When La4CuO7 in C2/m (at 10 GPa) is calculated with PBEsol+DMFT, the largest lasting moment of a d shell in the paramagnet is 0.100 μB, the largest instantaneous moment of a d shell is 0.751 μB and the mass enhancement of the quasiparticles is 1.432. When TiMoCo3Pt3 in P-4m2 is calculated with GGA-PBEsol, the volume is 13.2 Å³/atom. When tetragonal Zr8Cu2FeNi in P422, No. 89 (+5.4% shear deformation between [001] and [110]) is calculated with EAM (force field), the energy relative to the unstrained cell is 8.448 meV/atom and the shear stress is 2.788 GPa. When orthorhombic ordered CaAl1.5Ga2.5 in C222, No. 21 is calculated with optPBE-vdW, the volume is 20.5 Å³/atom. We ran N12 on rhombohedral Rb2K2ZnBi2 in R-3m, No. 166 and found that its theoretical band gap is 0.30 eV. When tetragonal CrHfF6 in I4/mmm, No. 139 (ferromagnetic) is calculated with r2SCAN meta-GGA, the net magnetic moment is 0.50 μB/atom. When orthorhombic KLaAs in Imm2, No. 44 (under an applied pressure of 4 GPa) is calculated with r2SCAN meta-GGA, the lattice constant a is 4.408 Å, the lattice constant b is 4.742 Å, the lattice constant c is 16.42 Å, the density is 4.894 g/cm³, the mean distance to the nearest neighbour is 3.058 Å and the shortest distance from As to its first shell of neighbours is 2.948 Å. When orthorhombic SnGe2C4Si in Aem2, No. 39 is calculated with HSE06 hybrid DFT, the density is 5.727 g/cm³, the mean distance to the nearest neighbour is 1.946 Å, the lattice constant a is 6.539 Å, the lattice constant b is 6.520 Å and the lattice constant c is 9.252 Å. We ran PET-OMAD-S (machine-learned potential) on hexagonal YZnSb in P6_3/mmc, No. 194 and found that its lowest optical phonon at the zone centre (negative if imaginary) is 47.09 cm⁻¹. We ran r²SCAN+rVV10 on tetragonal ZnTaNi2 in P4/mmm, No. 123 and found that its density of states within about 0.2 eV of the Fermi level is 0.572 states/eV per atom and its mean Fermi velocity is 4.350 10⁵ m/s. We ran HSE12 on orthorhombic RuP4 in C222_1, No. 20 and found that its theoretical band gap is 1.83 eV. Experimentally, RuP4 (r, CdP4 type, P21/c) has a band gap of 0.38 eV (powder, 300 to 500 K, thermal gap, twice the resistivity activation energy, resistivity vs temperature). When orthorhombic Mn5Sn2Si in Cmmm, No. 65 is calculated with PBEsol+DMFT, the largest lasting moment of a d shell in the paramagnet is 2.588 μB and the largest instantaneous moment of a d shell is 2.956 μB.